crystal; symmetry; system; functional; result
sodium mercury telluride Na2HgTe; Fm-3m; -; rMS-RPBEl; theoretical Eg 1.14 eV
TaNb2Mo5 intermetallic; I4/mmm; lattice parameters set to TaW2Mo5 values; DFT (LDA); DOS within ~0.2 eV of EF 0.505 states/eV per atom